Simulation summary

[HSE06] tetragonal Au4Cu3Li (space group I4/mmm): lowest zone-center optical phonon frequency (negative if imaginary) = 59.13 1/cm
[rev-vdW-DF2] orthorhombic Al2NP (space group Pmma): lowest zone-center optical phonon frequency (negative if imaginary) = -347.6 1/cm
[PET-OMat-S (machine-learned potential)] In3Al2N3As2 (space group Cm): lowest zone-center optical phonon frequency (negative if imaginary) = 57.09 1/cm
[PBEsol] cubic GdAu2Pb (space group Fm-3m): lowest zone-center optical phonon frequency (negative if imaginary) = 71.62 1/cm
[MACE-MPA-0 (machine-learned potential)] MnCo2B4 (space group Immm): lowest zone-center optical phonon frequency (negative if imaginary) = 154.5 1/cm
[MACE-MPA-0 (machine-learned potential)] tetragonal HfTa7 (space group P4/mmm): lowest zone-center optical phonon frequency (negative if imaginary) = 52.82 1/cm
[PBEsol] orthorhombic CaYCu2Ga (space group Imm2): lowest zone-center optical phonon frequency (negative if imaginary) = 104.7 1/cm
[MACE-MPA-0+D3(BJ) (machine-learned potential)] tetragonal BaBi2Nb2O9 (space group I4/mmm): lowest zone-center optical phonon frequency (negative if imaginary) = -65.87 1/cm